## α-GeSe, copper interstitial (Cu_i)
HSE06 results
remark: a lower state may be missing; less sure for a partly filled d or f shell; this method missed its lab check
transition level ε(1-/1+) measured from the VBM: 1.04 eV
transition level ε(1-/1+) measured down from the CBM: 0.33 eV

## the gas-phase dissociation Sb(vinyl)Cl2⁺ → SbCl2⁺ + C2H3
ωB97M-V//ωB97X-D3(BJ) results
remark: not checked against measurements
energy of dissociation at 0 K: 1.86 eV

## an isolated pair of neutral Pd and Pb atoms, lowest electronic state found
scalar-relativistic r²SCAN results
energy gap between the two lowest electronic configurations found at 0.7 Å: 0.91 eV
energy gap between the two lowest electronic configurations found at 0.8 Å: 0.98 eV
energy gap between the two lowest electronic configurations found at 0.9 Å: 0.82 eV
energy gap between the two lowest electronic configurations found at 1 Å: 0.75 eV
energy gap between the two lowest electronic configurations found at 1.1 Å: 0.26 eV
energy gap between the two lowest electronic configurations found at 1.2 Å: 0.81 eV

## InGaZnO4 (P2/m), Sb on Ga's site, Ga and Zn ordered in rows, charge +1, spin 1/2, about Cs symmetry, nucleus: Zn with 4 O at 1.95 to 2.03 Å, 3.25 Å from the atom with the most spin, mean of 2 alike
HSE06 results
remark: this charge is never the stable one; the isotropic part lacks core polarization
⁶⁷Zn principal hyperfine coupling constant (smallest in magnitude): 5.65 MHz
⁶⁷Zn HFC tensor eigenvalue of intermediate magnitude: 5.82 MHz
zinc-67 hyperfine interaction along the principal axis of strongest coupling: 6.36 MHz